Simulation summary

ScZrCo2 [Fm-3m]
functional: r²SCAN
max. atomic moment: 1.31 Bohr magnetons
spontaneous magnetization: 0.22 T
unsigned degree of spin polarisation at E$_F$: 50 %
energy by which FM order is favored over the best competing order: 75 meV per magnetic atom